crystal, case, functional, remark, result
GaS, "Si substituting for Ga in a sheet, 1 in 18", GGA-PBE, doubtful, cell spin magnetic moment 0.002 μ_B; highest spin moment of any atom 0.000 μ_B
PbCl2-type BaCl2, -, HSE06@PBE, -, calculated band gap 6.32 eV